crystal, symmetry, system, method, remark, result
"CoCp2 adsorbed on hydroxylated bixbyite Y2O3(111), with 3.1 bridging OH per nm²", -, "coverage 0.52 per nm², intact", ωB97M-V//r²SCAN+rVV10, not checked against measurements, "energy of adsorption, negative when adsorption is favorable -0.99 eV"
2H-AlN, -, "Y(Al)–Sc(Al) pair, charge -1, spin 1/2, about C1 symmetry, nucleus: Al with 4 N at 1.83 to 1.91 Å, 3.13 Å from the atom with the most spin", DD-PBE0 on HSE06 geometries, -, quadrupole coupling constant CQ(²⁷Al) 3.76 MHz; Voronoi atomic spin population ρ 0.006 electrons
Zn/Mo(211) (single adatom), -, -, r²SCAN+rVV10, this method missed its lab check on barriers; the program warned about an electronic state; the slab's magnetism may be an artefact, lowest-barrier direction's hop activation energy 0.347 eV
cubic Sc2O3, "Ia-3, no. 206", "N(O) center, net spin 2 μB at charge +3 and 1 μB at charge +2", DFT (r2SCAN), one charge is never the lowest (negative U); such energies were too low in their lab check, "Eem^vert (e⁻ capture, initial q = +3) 2.78 eV; vertical valence-band-to-defect transition energy, initial charge +3 1.65 eV"